DFT results

Compound & Space group & System & Theory & Remark & Result \\
\hline
α-cristobalite SiO2(101) with 4.9 single silanols per nm² & - & band of the bend of OH bonded to Si (one mode per cell) at the reacting site after the step O-H* + RuCp2 → O-Ru(C5H5)* + CpH, 1.6 nm² cell & PBEsol & such values missed their lab check in r2SCAN+rVV10; the product may have lower forms & harmonic wavenumber 1051 cm-1 \\
β-silicon nitride & - & Al$_{\mathrm{Si}}$, charge 0, spin 1/2, about Cs symmetry, nucleus: Al with 4 N at 1.81 to 1.91 Å, part of the defect, 1.91 Å from the atom with the most spin & HSE06 & - & quadrupole coupling eQVzz/h of ²⁷Al 7.91 MHz; field-gradient asymmetry η 0.43; net spin on the atom (in its Voronoi cell) -0.002 electrons; net s spin on the atom (in its PAW sphere) -0.002 electrons; net p spin on the atom (in its PAW sphere) -0.004 electrons; net d spin on the atom (in its PAW sphere) 0.002 electrons \\
the reaction CHCO* → CH* + CO* on Mo(111) & - & - & optB88-vdW//rev-vdW-DF2 & the same calculation in rev-vdW-DF2 missed its lab check & activation barrier from the adsorbed reactant 0.51 eV \\
low-density a-InGaZnO$_4$ (ρ = 5.24 g/cm³) & - & O atom (bonded to 2 In and 2 Zn; 3.82 Å from the defect) at an O vacancy (charge 0; the missing O was bonded to 1 In, 1 Ga and 1 Zn; nearest metals Ga at 1.5 Å, In at 1.9 Å, Zn at 3.0 Å, Zn at 3.4 Å and Zn at 3.7 Å) & r2SCAN & not checked against measurements; a learned potential made the glass; with the core hole its sign may differ & initial-state O 1s binding-energy shift (relative to its element's mean in the defect-free film) -0.05 eV; initial-state O 1s binding-energy shift (relative to the same atom without the defect) 0.06 eV \\
gold (Au) & Fm$\bar{3}$m & Mn on Au's site at the top of the slip by 1/6[11-2] on (111) & r2SCAN & - & magnetic moment of Mn (on the site nearest the fault plane) 4.35 μB; magnetic moment of Mn (far from the fault) 4.33 μB \\
CoSi2 & Fm-3m & fluorite-type structure, in compression along [100], other stresses relaxed & PBEsol & - & true compressive stress (at 0.8% compressive strain) 1.18 GPa; true compressive stress (at 2% compressive strain) 3.08 GPa; true compressive stress (at 4% compressive strain) 6.84 GPa; true compressive stress (at 6% compressive strain) 11.5 GPa; true compressive stress (at 8% compressive strain) 17.1 GPa; true compressive stress (at 10% compressive strain) 24.1 GPa \\
slab model of the monoclinic ZrO$_2$ ($\bar{1}$01) surface (P21/c, free-standing, 6 cation layers) & - & pristine surface & r2SCAN+rVV10 & not checked against measurements; the k-mesh can miss a band edge & electron affinity (from the bulk band edge, mean of both faces) 2.63 eV \\
gas-phase ion-pair formation e⁻ + InMe(NH3) → In(NH3)⁺ + CH3⁻ + e⁻ & - & - & r2SCAN-D4//ωB97X-D3(BJ) & not checked against measurements & thermochemical threshold energy at 0 K 7.22 eV \\
amorphous mixed oxide of indium, gallium and zinc in the atomic proportions 5:1:3 & - & Zn atom (bonded to 4 O; 3.82 Å from the defect) at interstitial H (charge -1; as H on metal; nearest metals In at 1.8 Å, In at 2.3 Å, In at 2.4 Å, Zn at 2.7 Å and In at 3.4 Å) & r2SCAN & not checked against measurements; a learned potential made the glass; usually not the lowest form at this charge; includes a lasting rearrangement of the glass; without the cell's charged background, about 0.2 eV higher per unit of positive charge; with the core hole its sign may differ & initial-state Zn 1s binding-energy shift (relative to its element's mean in the defect-free film) 0.23 eV; initial-state Zn 1s binding-energy shift (relative to the same atom without the defect) 0.02 eV \\
bare (0001) face of cobalt & - & full inhibitor layer of acetylacetone (enol) (bound by Hacac → C5H7O2* + ½ H2), supercell area 1.47 nm², surface density 2.7 molecules per nm² & r2SCAN+rVV10 & - & mean length of the C-Co bonds to the surface 2.10 Å; mean length of the O-Co bonds to the surface 2.06 Å; mean Bader charge of a molecule's largest adsorbed fragment -1.23 e; change in the cell's dipole moment from the uninhibited surface (positive if its positive end points outward) 1.59 e Å \\
dipolar dissociation (DD) channel e⁻ + MoOCl$_2$ → Cl⁻ + [MoOCl]⁺ + e⁻ (gas phase) & - & - & PBE0-D3(BJ)//ωB97X-D3(BJ) & not checked against measurements & thermochemical threshold energy at 0 K 9.18 eV \\
diamond cubic silicon & - & Al$_{\mathrm{Si}}$–V$_{\mathrm{Si}}$, μ$_{tot}$(q = 0) = 1 μB, μ$_{tot}$(q = -1) = 2 μB & DD-r2SCAN & the spin is unsure; such values missed their lab check & emission width at 0 K (electron capture at charge 0) 0.07 eV; emission width at 0 K (hole capture at charge -1) 0.04 eV \\
gaseous trimethylarsine (AsMe3) & - & C atom (bonded to 3 H and As; one of 3 alike), isolated molecule & r2SCAN ΔSCF on r2SCAN+rVV10 geometries & its lab check passed, but lacked some of these elements & core-level C 1s binding energy (from the vacuum level, calibrated to one measured line) 290.08 eV; core-level C 1s binding-energy shift (relative to C bonded to 4 H in gaseous CH4) -0.76 eV; initial-state part of the C 1s shift (relative to C bonded to 4 H in gaseous CH4) 0.39 eV; final-state (screening) part of the C 1s shift (relative to C bonded to 4 H in gaseous CH4) -1.15 eV \\
gas-phase reaction TaH3Cp2 → TaH2Cp2 + H & - & - & a collision-limit estimate on CCSD(T)//PBE0-D3(BJ) with Lindemann falloff & not checked against measurements & log10 of an upper bound on the rate constant in s⁻¹ (300 °C, in 100 Pa of N2) -7.5 \\
gas-phase dissociation Zr(NMe2)(OH)2⁻ → Zr(NMe2)(OH)⁻ + OH & - & - & ωB97M-V//ωB97X-D3(BJ) & not checked against measurements; more diffuse functions might bind the anion more & dissociation energy at 0 K 5.39 eV \\
the reaction cyclo[C(C(C)(CH))CHCHC(CH2)CHCH]* → cyclo[C(C(C)2)CHCHC(CH2)CHCH]* + H* on Ru(0001) & - & - & harmonic transition-state theory on RPBE//rev-vdW-DF2 & - & log10 of the forward rate constant in s⁻¹ (200 °C) 8.9; log10 of the forward rate constant in s⁻¹ (300 °C) 9.7; log10 of the forward rate constant in s⁻¹ (400 °C) 10.2; log10 of the backward rate constant in s⁻¹ (300 °C, per site at unit coverages) 8.2 \\
AlSb & F-43m & Ge on Al's site, charge +1, no free-carrier scattering, 1e20 defects/cm³ & r2SCAN + T-matrix and Boltzmann transport & this method missed its lab check on dopants that give free carriers; the defect's scattering is probably a little low & mean phonon-defect scattering rate from the force-constant change alone (0.5 THz) 0.0032 ns⁻¹; mean phonon-defect scattering rate from the force-constant change alone (1 THz) 0.088 ns⁻¹; mean phonon-defect scattering rate from the force-constant change alone (1.5 THz) 1.5 ns⁻¹; mean phonon-defect scattering rate from the force-constant change alone (2 THz) 10 ns⁻¹; mean phonon-defect scattering rate from the force-constant change alone (3 THz) 7.8 ns⁻¹ \\
amorphous In-Ga-Zn oxide (In:Ga:Zn = 2:3:1) & - & In atom (with a share of the trapped electrons; neighbours O at 2.13, 2.20, 2.21 and 2.32 Å; nearest metal Ga at 2.70 Å; 2.87 Å from the defect) at interstitial H (charge -1; as a hydroxyl; nearest metals Zn at 2.5 Å, Ga at 2.6 Å, In at 2.8 Å, In at 2.9 Å and In at 3.0 Å) & r2SCAN & a learned potential made the glass; metals trap two of the electrons, and in HSE06 such forms are almost never as stable as charge +1; includes a lasting rearrangement of the glass & gain of s electrons in the atom's sphere (relative to the same atom without the defect) 0.10 \\
tetragonal (P42/nmc) HfO2 with Si on 6.25% of the cation sites & - & clamped to the polar phase's (001) plane at -1% biaxial strain, in its own lowest orientation, one quasi-random Hf30Si2O64 cell & r2SCAN & the same calculation in r2SCAN+rVV10 missed its lab check; the tetragonal cell is distorted, and is tetragonal only on average & energy relative to the polar Pca21 film -12.6 meV per formula unit \\
amorphous InZnO_x (In/Zn = 1/1) & - & O atom (bonded to 2 In and 2 Zn; 3.42 Å from the defect) at an O vacancy holding one H (charge +1; as H on metal; the missing O was bonded to 2 In and 1 Zn; nearest metals Zn at 1.9 Å, In at 1.9 Å, In at 2.1 Å, Zn at 3.4 Å and Zn at 3.5 Å) & HSE06 on r2SCAN geometries & such values missed their lab check; a learned potential made the glass; the sign means little, as η is near 1 & quadrupole coupling C_Q of ¹⁷O 2.85 MHz \\
reaction Rh(acac)(cod)* → Rh(cyclo[CH2CH2CHCHCH2CHCHCH])(acac)* + H* on Rh(111) precovered with 0.6 acac per nm² & - & 1.57 nm² cell, acac: acetylacetonate, cod: 1,5-cyclooctadiene & RPBE//rev-vdW-DF2 & the reactant is unbound in this method, so this means little & activation barrier from the adsorbed reactant 0.95 eV \\
Co at the Σ3 (111)[1$\bar{1}$0] symmetric tilt grain boundary of bcc W & - & solute coverage of one atom per 0.70 nm² & r2SCAN & not checked against measurements & free-surface segregation energy from a substitutional site in bulk W (negative if bound) (solute left where the cleavage finds it) -1.28 eV \\
Pt(CH$_3$)(CO)$_2$* decomposition to Pt(CO)$_2$* + CH$_3$* on an Si-terminated PtSi(011) slab with axes labelled so that b < a < c & - & - & optB88-vdW//rev-vdW-DF2 & this method puts whole depositions too far uphill & reaction energy (each species adsorbed separately) -1.59 eV \\
wurtzite GaN with Ti on 12.5% of the cation sites and compensating vacancies on 4.17% of the cation sites & - & stress-free, one quasi-random Ga40Ti6N48 cell & r2SCAN+rVV10 & - & mean Born effective charge of Ga (perpendicular to c) 2.71 e; mean Born effective charge of Ga (along c) 2.83 e; mean Born effective charge of Ti (perpendicular to c) 3.32 e; mean Born effective charge of Ti (along c) 3.56 e; mean Born effective charge of N (perpendicular to c) -2.67 e; mean Born effective charge of N (along c) -2.80 e \\